HISS predicts that an O vacancy in the near-interface region of SiO2 on polar-face 4H-SiC (5.3 Å into the amorphous SiO2 from interface 2, the C face, (000-1), of 4H-SiC against SiO2, at a site bonded to 2 Si) (remark: one site in one model; a metastable level in HSE06; the same calculation in HSE06 missed its lab check) has a (+2/+1) charge transition level above the VBM of 4H-SiC of 1.43 eV and a (+1/0) charge transition level above the VBM of 4H-SiC of 0.28 eV.